First-principles data

When P substituting for Si at the Σ9 (221)[1-10] symmetric tilt grain boundary in fluorite CoSi2 (solute replacing Si at 0.2 Å from the GB plane, coverage of 1 atom per 1.27 nm²) is calculated with r²SCAN (remark: not checked against measurements), the segregation energy relative to a substitutional site in bulk CoSi2 (negative = favorable segregation) is -0.34 eV.